Computed values

At the LDA level, Al5AsSb4 [P4/mmm] shows an energy of formation of 0.15 eV/atom.

According to PET-OMat-S (machine-learned potential), tetragonal HfMoC2 [P4/mmm] has an energy of formation of -0.43 eV/atom.

According to SevenNet-0 (machine-learned potential), TaHfN2 [P3m1] has an energy of formation of -1.13 eV/atom.

According to MACE-MPA-0 (machine-learned potential), Fe5CuSe6 [R-3] has an energy of formation of -0.09 eV/atom.

According to PBEsol, Ca2ZnAs2 [I4/mmm] has an energy of formation of -0.79 eV/atom.

According to r2SCAN, monoclinic SrVN2 [P21/c] has an energy of formation of -1.31 eV/atom.

According to PET-OMat-S (machine-learned potential), tetragonal PbSnSSe [P4/mmm] has an energy of formation of -0.48 eV/atom.

According to PBEsol, Ba2CaWS6 [I4/m] has an energy of formation of -1.44 eV/atom.

According to PBE+U, hexagonal Co4InGaO7 [P63/mmc] has an energy of formation of -1.61 eV/atom.

At the PBE level, cubic NiV2 [Fm-3m] shows an energy of formation of 0.46 eV/atom.

At the PBE level, cubic perovskite lead metastannate shows an energy of formation of -1.28 eV/atom.

According to LDA, Sn5S3Se7 [P3m1] (remark: doubtful: it includes the strain energy of another functional's geometry) has an energy of formation of -0.38 eV/atom.

According to PET-OMat-S (machine-learned potential), Pt4AgPdSn2 [R3m] has an energy of formation of -0.23 eV/atom.

At the SCAN level, hexagonal SrTiO3 (strontium titanium oxide) [P63/mmc] (remark: doubtful: it includes the strain energy of another functional's geometry) shows an energy of formation of -3.48 eV/atom. As measured, SrTiO3 (cubic, Pm-3m) has a formation enthalpy of -1684 kJ/mol.

According to MACE-MPA-0 (machine-learned potential), tetragonal AlTaC2 [P4/mmm] has an energy of formation of -0.09 eV/atom.

According to PET-MAD-S 1.6 (machine-learned potential), rhombohedral BaAg4PSb [R3m] has an energy of formation of -0.36 eV/atom.

At the r2SCAN level, monoclinic TiPt7Si8 [Pm] shows an energy of formation of -0.67 eV/atom.

At the PBE+U level, orthorhombic In3MnFe2O9 [Cmcm] shows an energy of formation of -1.90 eV/atom.

According to PBE, tetragonal Ni2Cu3Al5 [P4/mmm] has an energy of formation of -0.37 eV/atom.

At the PBE+U level, CaTi2CrO7 [P21/m] shows an energy of formation of -3.10 eV/atom.

According to LDA, CsCl-type thallous iodide [Pm-3m] has an energy of formation of -0.81 eV/atom. Measurements on TlI (Cmcm) find a formation enthalpy of -123.8 kJ/mol (298 K).

According to PET-OMat-S (machine-learned potential), monoclinic MoRuSe2Te2 [P2/m] has an energy of formation of -0.21 eV/atom.

According to PBEsol, ScNbGa2 [Pmmm] has an energy of formation of -0.45 eV/atom.

According to PBE, tetragonal CdCuO2 [P4/mmm] has an energy of formation of -0.66 eV/atom.